First-principles data

We ran HSE06+D3(BJ) on a neutral H interstitial in CoC4N2H8O4 (space group C2/m) (38-atom cell) and found that its calculated E_LUMO − E_HOMO is 0.526 eV, its total spin magnetic moment of the cell is 5 μ_B and its largest single-site spin moment (m_max) is 2.686 μ_B. When the (010) surface of TiMo3 (space group P21/m) (4.4 Å film) is calculated with r2SCAN, the average nearest-neighbor distance ⟨dNN⟩ is 2.515 angstrom, the film thickness measured between the outermost atomic centers is 2.121 angstrom and the minimum distance between any two atoms is 2.478 angstrom. We ran HSE06 on the Ti₃Mo₂ (0001) surface (space group R-3m, no. 166) (slab thickness = 9.1 Å) and found that its DOS within ~0.2 eV of EF is 0.982 states/eV per atom. We ran r2SCAN on the Al_Co defect (6-fold site) in Ti₄Co₇Ge₆ (space group Im-3m, no. 229) (substituted fraction x = 1/14) and found that its DOS within ~0.4 eV of EF is 0.767 states/eV per atom. We ran r2SCAN on the Hf₂Zr₂Nb₃N₇ (001) surface (space group C2/m, no. 12) (slab thickness = 14.0 Å) and found that its average nearest-neighbor distance ⟨dNN⟩ is 2.138 angstrom, its film thickness measured between the outermost atomic centers is 12.98 angstrom and its minimum distance between any two atoms is 2.023 angstrom. We ran r2SCAN on the Ir_Ru defect in RuCoNi₂Al₄ (space group P4/mmm, no. 123) (substituted fraction x = 1/4) and found that its DOS within ~0.4 eV of EF is 0.287 states/eV per atom, its spin polarization ratio near the Fermi energy is 11.71 %, its total spin magnetic moment of the cell is 4.834 μ_B and its largest single-site spin moment (m_max) is 1.040 μ_B. When the Mg₂C₃ (010) surface (space group C2/m, no. 12) (slab thickness = 14.0 Å) is calculated with HSE03, the calculated min. direct gap is 2.446 eV. When the BaNi₃Ga₂ (100) surface (space group P-1, no. 2) (slab thickness = 8.2 Å) is calculated with PBEsol, the DOS within ~0.2 eV of EF is 0.693 states/eV per atom. When the neutral V_In defect (site 3 of 5) in La₂CuIn₇ (space group P4mm, no. 99) (supercell of 30 atoms) is calculated with PBEsol, the DOS within ~0.4 eV of EF is 0.411 states/eV per atom. When Cr substituting for Pt (site 2 of 2) in HfSnPt2Se8 (space group P2/m) (1 in 4) is calculated with rMS-RPBEl (remark: doubtful: the moment doesn't fit the electron count, so bands are partly filled on this k-mesh), the total spin magnetic moment of the cell is 2.874 μ_B and the largest single-site spin moment (m_max) is 2.991 μ_B. When Ni₂AgCu₅ (space group Pmm2, no. 25) is calculated with HSE06, the DOS within ~0.2 eV of EF is 0.311 states/eV per atom. We ran r2SCAN on Cr substituting for Al in Ti5Al2C3 (space group R-3m) (1 in 8) and found that its energy of substitution is 1.86 eV.